First-principles data

With r2SCAN+SOC, we obtain for tetragonal ZrAgGa2 (P4/mmm) a ΔE_f of -0.4 eV/atom.
Calculations on tetragonal WPtAu (P4/nmm) with r²SCAN yield a ΔE_f of -0.1 eV/atom.
With r2SCAN+D3(BJ)-ATM, we obtain for Ru3As7P5 (P1) a ΔE_f of -0.4 eV/atom.
Calculations on CaZnPb2As4 (I-4) with PET-OMat-S (machine-learned potential) yield a ΔE_f of -0.1 eV/atom.
With optB88-vdW, we obtain for Sr2YAgS4 (P2/m) a ΔE_f of -1.9 eV/atom.
With LDA, we obtain for trigonal NbW3TiC5 (P3m1) (remark: doubtful: it includes the strain energy of another functional's geometry) a ΔE_f of -0.2 eV/atom.
Calculations on rhombohedral NaGaO2 (R-3m) with r2SCAN-L yield a ΔE_f of -1.7 eV/atom.
Calculations on tetragonal Sc3Zn2In (P4/mmm) with r2SCAN+SOC yield a ΔE_f of -0.5 eV/atom.